Calculated properties

We ran optB86b-vdW on a bilayer of GaSe-type Ga2SSe (Se-Ga-Ga-S from the bottom) on SnS2 midway between AbC AccA and AbC BaaB stacking (stacking notation starts at the bottom, capitals mark anions, common in-plane lattice imposed on the layers) (remark: not checked against measurements; sensitive to the choice of valence shells) and found that its energy relative to AbC AccA stacking is 19.15 meV per unit cell and its interlayer distance between facing atomic planes is 3.225 Å.
When a bilayer of GaSe-type GaInS2 (S-Ga-In-S from the bottom) on SnSe2 in AbC CbbC stacking (stacking notation starts at the bottom, capitals mark anions, common in-plane lattice imposed on the layers) is calculated with optB86b-vdW (remark: not checked against measurements; sensitive to the choice of valence shells), the energy relative to AbC AccA stacking is 72.50 meV per unit cell and the interlayer distance between facing atomic planes is 3.723 Å.
We ran r2SCAN+rVV10 on a bilayer of GaSe-type Ga2SeTe (Te-Ga-Ga-Se from the bottom) on SnSe2 in AbC CbbC stacking (stacking notation starts at the bottom, capitals mark anions, common in-plane lattice imposed on the layers) (remark: not checked against measurements; rough, as the gap is nearly or fully closed) and found that its energy relative to AbC AccA stacking is 85.01 meV per unit cell, its interlayer distance between facing atomic planes is 4.067 Å and its electrostatic potential difference (vacuum above minus vacuum below) is -128.4 mV.
When a bilayer of GaSe-type Ga2SSe (S-Ga-Ga-Se from the bottom) on HfS2 in AbC CbbC stacking (stacking notation starts at the bottom, capitals mark anions, common in-plane lattice imposed on the layers) is calculated with optB86b-vdW (remark: not checked against measurements; sensitive to the choice of valence shells), the energy relative to AbC AccA stacking is 68.92 meV per unit cell and the interlayer distance between facing atomic planes is 3.600 Å.
When an antiparallel bilayer of GaSe-type InS on SnSe2 in AbC CbbC stacking (stacking notation starts at the bottom, capitals mark anions, common in-plane lattice imposed on the layers) is calculated with DFT (LDA) (remark: not checked against measurements), the energy relative to AbC AccA stacking is 73.89 meV per unit cell, the interlayer distance between facing atomic planes is 3.627 Å and the electrostatic potential difference (vacuum above minus vacuum below) is 25.6 mV.
We ran r2SCAN+rVV10 on a bilayer of GaSe-type GaInSe2 (Se-Ga-In-Se from the bottom) on ZrSe2 with its upper layer shifted 7/12 of the cell's long diagonal from AbC CbbC stacking (A/B/C positions listed from the lowest plane, anions capitalized, commensurate cell from straining to a common lattice, AbC AccA is at 1/3) (remark: not checked against measurements) and found that its energy relative to AbC AccA stacking is 18.97 meV per unit cell, its interlayer distance between facing atomic planes is 3.286 Å and its electrostatic potential difference (vacuum above minus vacuum below) is -288.2 mV.